DFT results

With HSE06-D3(BJ)//r2SCAN+rVV10, we obtain for the etch step (*Si)3SiBr + H2O(g) → (*Si)2SiBr(OH) + *SiH (H2O breaking the Si-Si back bond) on Br-terminated Si(111) (one Br per surface Si atom) (A_cell = 1.15 nm²) (remark: its k-points omit Γ, so the gap may be too wide) a computed E_gap (thin slab, incl. surface states, before reaction) of 1.71 eV, a highest occupied orbital energy of the initial slab on the absolute vacuum scale of -6.01 eV, an E_LUMO − E_vac of the slab before reaction of -4.29 eV, a computed thin-slab bandgap (transition state, surface states included) of 1.35 eV and a computed band gap of the thin slab with adsorbed products, including surface states of 1.84 eV.
Calculations on a Zn atom (bonded to 3 O and 1 H; to 4 O without the defect; 1.71 Å from the defect) at an O vacancy holding one H (charge +1; as H on metal; the missing O was bonded to 1 In, 1 Ga and 2 Zn; nearest metals Zn at 1.8 Å, Zn at 2.1 Å, In at 2.5 Å, Ga at 2.9 Å and Zn at 3.4 Å) in amorphous InGaZnO_x (In/Ga/Zn molar ratio 4/2/3) with DFT-r2SCAN (remark: not checked against measurements; a learned potential made the glass; without the cell's charged background, about 0.2 eV higher per unit of positive charge; with the core hole its sign may differ) yield an initial-state contribution to the Zn 1s binding energy shift from the average over Zn atoms in the defect-free film of 0.77 eV and an initial-state chemical shift of the Zn 1s XPS binding energy from the same atom's defect-free value of 0.42 eV.